reactant complex of the gas-phase ligand exchange AlH(CH3)2 + Si(CH3)3(N(CH3)2) → AlH(N(CH3)2)(CH3) + Si(CH3)4, calculated as a singlet by ωB97X-D3(BJ) -> interatomic distance R(Al-C) for the bond cleaved during the reaction 1.98 Å, Mayer bond order of the Al–C bond broken in the reaction 1.06, interatomic distance R(Si-N) for the bond cleaved during the reaction 1.82 Å, Mayer bond order of the Si–N bond broken in the reaction 0.84, separation of the aluminum and nitrogen atoms between which the reaction forms a bond 2.07 Å, bond order (Mayer) of the Al–N bond formed on going from reactants to products 0.45
reactant complex of the gas-phase ligand exchange NbCp(CO)4 + Al(CH3)3 → Nb(CH3)(CO)4 + Al(CH3)2Cp, calculated as a singlet by ωB97X-D3(BJ) -> separation of the aluminum and carbon atoms between which the reaction forms a bond 2.67 Å, bond order (Mayer) of the Al–C bond formed on going from reactants to products 0.17
intermediate of the gas-phase ligand exchange Mo(CH2CHCH2)Cp(CO)2 + Al(CH3)2Cl → MoCpCl(CO)2 + Al(CH2CHCH2)(CH3)2, singlet spin state, old bonds retained alongside the new by ωB97X-D3(BJ) -> separation of the aluminum and carbon atoms between which the reaction forms a bond 2.07 Å, bond order (Mayer) of the Al–C bond formed on going from reactants to products 0.79
Al(CH3)ClI + HI → AlClI2 + CH4 (gas-phase protonolysis) by ωB97X-D3(BJ) -> R_Al–C (reacting bond in reactant 1) 1.93 Å, Mayer's bond order for the reacting aluminum-carbon bond in the first-listed reactant 1.13, Hirshfeld charge of Al in the first reactant 0.50 e, length of the hydrogen–iodine bond that reacts in the second reactant 1.61 Å, Mayer bond order (MBO) of the reactive H–I bond in the second reactant 0.99
activated complex through which AlH(CH3)2 and SiH4 exchange ligands in the gas phase to form AlH2(CH3) and SiH3CH3, along the singlet reaction coordinate by ωB97X-D3(BJ) -> bond-breaking Al···C distance 2.09 Å, Mayer bond order of the breaking Al–C bond 0.60, bond-breaking Si···H distance 1.68 Å, Mayer bond order of the breaking Si–H bond 0.46, length of the forming Al–H bond 1.67 Å, Al–H Mayer bond order (forming bond) 0.45
intermediate of the gas-phase ligand exchange Ru(MeCp)2 + AlCl3 → Ru(MeCp)Cl + Al(MeCp)Cl2, singlet spin state, old bonds retained alongside the new by ωB97X-D3(BJ) -> separation of the aluminum and carbon atoms between which the reaction forms a bond 2.05 Å, bond order (Mayer) of the Al–C bond formed on going from reactants to products 0.89
transition state for the gas-phase protolysis reaction AlH(CH3)2 + H2 → AlH2(CH3) + CH4, along the singlet reaction coordinate by ωB97X-D3(BJ) -> bond-breaking Al···C distance 2.13 Å, Mayer bond order of the breaking Al–C bond 0.65, hydrogen–hydrogen separation in the breaking bond 1.06 Å, Mayer bond-order index for the dissociating H-H bond 0.39, length of the forming Al–H bond 1.75 Å, Al–H Mayer bond order (forming bond) 0.47
gas-phase formation of Al(C2H5)2(CH3) and Zn(C2H5)(CH3) from Al(C2H5)(CH3)2 and Zn(C2H5)2 via ligand exchange by ωB97X-D3(BJ) -> length of the new aluminum–carbon bond in the first reaction product 1.96 Å, MBO(Al–C) for the new bond in the first product 1.02, Al Hirshfeld charge (first product) 0.58 e, Zn-C distance (new bond, second product) 1.94 Å, Zn–C Mayer bond order in the second product (new bond) 1.01, Hirshfeld charge on Zn in the second product 0.48 e